First-principles data

According to PBEsol on r2SCAN+rVV10 geometries, Hf-site co-substituted SrHfO$_{3}$ perovskite (1 In + 1 Ta, 8-f.u. cell) (most favorable arrangement found, cell and ions relaxed, space group P$\bar{1}$, referred to pseudo-cubic axes a ≤ b ≤ c) (remark: not checked against measurements) has a site-averaged aa component of the O Born effective charge tensor of -2.70 e, a mean Born effective charge Z*$_{bb}$ of O of -2.72 e and a site-averaged BEC of O along c of -2.70 e.
According to PBEsol on r2SCAN+rVV10 geometries, BaTiO$_{3}$ perovskite, 2 Ba replaced by K and 2 Ti replaced by Ta, 8 formula units (monoclinic Cm, one special quasirandom structure, stress-free, pseudocubic axes a ≤ b ≤ c) (remark: not checked against measurements) has a site-averaged aa component of the O Born effective charge tensor of -3.05 e, a mean Born effective charge Z*$_{bb}$ of O of -3.05 e and a site-averaged BEC of O along c of -2.91 e.
At the PBEsol on r2SCAN+rVV10 geometries level, perovskite-phase NaTaO$_{3}$ (pseudomorphic (111) layer, equibiaxial strain +2%, crystal symmetry P21/c, pseudocubic axis convention a ≤ b ≤ c) (remark: not checked against measurements) shows a site-averaged aa component of the O Born effective charge tensor of -3.16 e, a mean Born effective charge Z*$_{bb}$ of O of -3.16 e and a site-averaged BEC of O along c of -3.17 e.
At the PBEsol on r2SCAN+rVV10 geometries level, the Ruddlesden-Popper phase Sr$_{4}$Zr$_{3}$O$_{10}$ ((001) film, 0% epitaxial strain, P21/c phase, ideal RP cell axes, a ≤ b) (remark: not checked against measurements; the Ruddlesden-Popper cell can't hold tilts that may lower it) shows a site-averaged aa component of the O Born effective charge tensor of -2.74 e, a mean Born effective charge Z*$_{bb}$ of O of -2.74 e and a site-averaged BEC of O along c of -2.69 e.
At the PBEsol on r2SCAN+rVV10 geometries level, Ruddlesden-Popper-type Sr$_{5}$Ti$_{4}$O$_{13}$ with 2 La and 2 Al substituting for Sr and Ti, respectively, per 2 formula units (lowest-energy arrangement found, stress-free, space group P$\bar{1}$, axes of the ideal Ruddlesden-Popper cell with a ≤ b) (remark: not checked against measurements; its symmetry isn't settled) shows a site-averaged aa component of the O Born effective charge tensor of -2.90 e, a mean Born effective charge Z*$_{bb}$ of O of -2.90 e and a site-averaged BEC of O along c of -2.75 e.